When LaBiSbO$_{6}$ (space group P$\bar{3}$1c) is calculated with r²SCAN+rVV10, the formation energy from the elements is -2.1 eV/atom.
We ran r2SCAN on Cu3Zn3In (space group P21/m) and found that its formation energy from the elements is -0.1 eV/atom.
When NaMgScWO6 (space group R3) is calculated with r2SCAN, the formation energy from the elements is -2.8 eV/atom.
We ran r2SCAN on ScAlTiO$_{5}$ (space group P$\bar{1}$) and found that its formation energy from the elements is -3.4 eV/atom.
When alpha-boron (space group R$\bar{3}$m) is calculated with r2SCAN, the formation energy from the elements is 0.0 eV/atom. Experiment gives B (amorphous) a formation enthalpy of 3.8 kJ/mol, or 0.0394 eV/atom (298.15 K, relative to crystalline boron).
When ZrSn$_{2}$Se$_{6}$ (space group C2/c) is calculated with r²SCAN+rVV10, the formation energy from the elements is -0.7 eV/atom.
When PtInSi (space group P4/nmm) is calculated with r2SCAN, the formation energy from the elements is -0.5 eV/atom.
When SrNbWO$_{6}$ (space group Pnma) is calculated with r2SCAN, the formation energy from the elements is -2.8 eV/atom.